First-principles data

Within HSE, SnCs<sub>2</sub>BrCl<sub>3</sub>I<sub>2</sub> (Fmm2) (remark: doubtful) is found to have a m<sub>h</sub>* (harmonic average over directions) of 1.098 m_0. Within BLYP+D3, the (010) surface of InGa3P2As2 (Cm) (8.0 Å film) is found to have a valence band maximum below the vacuum level of 4.8 eV. The (100) surface of GaZn<sub>3</sub>Ba (I4mm) (6.7 Å slab) was studied in r2SCAN+D3(BJ)-ATM+SOC, where its work function φ equals 3.2 eV. The (100) surface of AuV<sub>8</sub> (I4/mmm) (13.3 Å slab) was studied in HISS (remark: doubtful: a missing or small moment may come from starting with too little spin, or none), where its electronic DOS in a window of about ±0.2 eV centered on the Fermi energy equals 0.765 states/eV per atom. Within WC, a calcium-for-potassium substitution in AuK<sub>2</sub>Br<sub>4</sub> (P4/mmm) (1 out of 8) (remark: doubtful: it includes the strain energy of another functional's geometry) is found to have a substitution energy of -1.7 eV. Within v2-sregTM, neutral interstitial hydrogen in AlAg<sub>14</sub>Mg (Amm2) (calculated in a cell of 32 atoms) is found to have an electronic DOS in a window of about ±0.4 eV centered on the Fermi energy of 0.291 states/eV per atom. Within SevenNet-0 (machine-learned potential), RuFeHfSr<sub>3</sub>O<sub>9</sub> (P3m1) is found to have a highest Gamma-point phonon wavenumber of the calculated cell of 776.3 cm-1. Within r²SCAN, ordered Mg<sub>0.5</sub>Zn<sub>0.5</sub>Se (Pmn2<sub>1</sub>) is found to have a lattice constant a of 4.097 Å, a cell parameter along the b axis of 8.234 Å and a lattice parameter c of 5.803 Å. Within HSE, W substituting for Si in ilmenite-type ZnSiO3 (R-3) (1 in 8) is found to have a calculated largest eigenvalue gap in the neighborhood of the Fermi level of 2.997 eV, a calculated energy separation between the highest filled and lowest empty states of 1.690 eV, a total spin magnetic moment of the cell of 2 μB and a maximum spin magnetic moment on a single atom of 1.550 μB. Within GGA-PBEsol, a gallium-for-hafnium substitution in rock-salt HfN (Fm-3m) (1 out of 16) is found to have an electronic DOS in a window of about ±0.4 eV centered on the Fermi energy of 0.296 states/eV per atom. Within r²SCAN, ZrHf<sub>3</sub>N<sub>4</sub>O<sub>2</sub> (Amm2) is found to have a formation energy of -2.5 eV per atom. A neutral Ge interstitial in La8GeSe4S3 (R-3m) (32-atom cell, from the pure elements) was studied in PET-OMat-S (machine-learned potential), where its defect formation enthalpy ΔH<sub>f</sub> equals 2.1 eV. A boron-for-silicon substitution (site 3 of 4) in SiO<sub>2</sub> (P2<sub>1</sub>/c) (1 out of 16) was studied in rev-vdW-DF2, where its total spin magnetic moment of the cell equals 1 μB and its maximum spin magnetic moment on a single atom equals 0.275 μB. The (11-20) surface of ordered Ge<sub>0.5</sub>Si<sub>2.5</sub>C (P3m1) (6.7 Å slab) was studied in HSE (remark: doubtful: this k-mesh is coarse for a metal), where its electron affinity equals 4.4 eV. The (110) surface of Sc4AgCu (P4/mmm) (6.9 Å film) was studied in r2SCAN+D3(BJ), where its calculated band-gap energy equals 0.0 eV. SnSeO<sub>5</sub> (C2/c) was studied in r²SCAN, where its bulk modulus equals 60 GPa. A neutral nickel-site vacancy (next to 5 Si and 3 Ti) in Ni<sub>2</sub>CoTi<sub>2</sub>Si<sub>4</sub> (P3m1) (36-atom supercell, referenced to the pure elements) was studied in LDA (remark: doubtful: it includes the strain energy of another functional's geometry), where its defect formation enthalpy ΔH<sub>f</sub> equals 2.5 eV. A chlorine-for-sulfur substitution (site 3 of 6) in Zn<sub>3</sub>Cd<sub>2</sub>MgS<sub>6</sub> (P3m1) (1 out of 24) was studied in r2SCAN+D4 (remark: doubtful), where its total spin magnetic moment of the cell equals 0.000 μB and its maximum spin magnetic moment on a single atom equals 0.000 μB. Within r²SCAN, the (11-20) surface of Hf4ZnAlN2 (P-6m2) (8.0 Å film) is found to have a surface formation energy of 2.1 J/m2. A (001) film of Rb (about 11 Å thick, with Na for the outermost Rb) was studied in HSE (remark: doubtful), where its work function φ equals 2.5 eV. Within rVV10, Sn<sub>2</sub>NbTe<sub>4</sub>Se<sub>2</sub> (C2/m) is found to have an electronic DOS in a window of about ±0.4 eV centered on the Fermi energy of 0.608 states/eV per atom. Ga<sub>3</sub>AlPAs<sub>2</sub>Sb (P1) was studied in HSE, where its formation energy equals -0.4 eV per atom. The (110) surface of CoNaF<sub>3</sub> (Cmcm) (5.7 Å slab) was studied in r2SCAN+rVV10, where its electron affinity equals 3.2 eV. The (110) surface of NbRuRhAl (P4mm) (4.2 Å film) was studied in HSE, where its work function φ equals 4.5 eV. The (11-20) surface of Ga<sub>4</sub>CoRu<sub>2</sub>Sc (R-3m) (10.6 Å slab) was studied in GGA-PBEsol, where its surface formation energy equals 1.6 J/m2. Within PBEsol+DMFT, RhCa<sub>2</sub>N<sub>2</sub> (I4/mmm) is found to have a max. long-lived d moment (PM state) of 0.274 μB and a maximum instantaneous local moment of a d shell of 1.279 μB. Ba2Sr6Ca (C2/m) was studied in GGA-PBEsol (remark: without LO-TO splitting), where its top zone-centre optical mode equals 113 cm-1. Within mTASK, the (11-20) surface of Hf<sub>2</sub>CN<sub>4</sub> (P-3m1) (5.3 Å slab) is found to have an electron affinity of 1.8 eV. Within AM05, a neutral potassium-site vacancy in IrPbKH<sub>6</sub> (P3m1) (calculated in a cell of 72 atoms) (remark: doubtful: the moment doesn't fit the electron count, so bands are partly filled on this k-mesh) is found to have a total spin magnetic moment of the cell of 0.590 μB and a maximum spin magnetic moment on a single atom of 0.095 μB. A neutral niobium antisite on the indium site in InNb<sub>3</sub> (P4/mmm) (Nb-rich case, periodic cell with 32 atoms) was studied in r²SCAN, where its defect formation enthalpy ΔH<sub>f</sub> equals 0.3 eV. Within DD-r2SCANH, a neutral zinc-site vacancy in ZnSrC<sub>2</sub>N<sub>4</sub> (P2<sub>1</sub>/m) (calculated in a cell of 32 atoms) is found to have a calculated largest eigenvalue gap in the neighborhood of the Fermi level of 3.349 eV, a total spin magnetic moment of the cell of 1.999 μB and a maximum spin magnetic moment on a single atom of 0.319 μB. Within r²SCAN, the (11-20) surface of RhFrF<sub>6</sub> (R-3) (4.0 Å slab) is found to have a surface formation energy of 0.1 J/m2.